Simulation summary

YAl in Cmcm, randomly placed Al atoms on Y sites, 6.2 per 100 lattice sites, or 12% of the Y sites by GGA-PBEsol (remark: even the perfect host changes shape in PBEsol, so it may not keep this structure; the lattice partly rebuilt itself on relaxing; a cell changed shape, which a film might not allow) -> typical nearest-neighbor distance d(Y–Y) 3.43 Å, typical nearest-neighbor distance from Y to Al 3.00 Å, typical nearest-neighbor distance d(Al–Al) 2.69 Å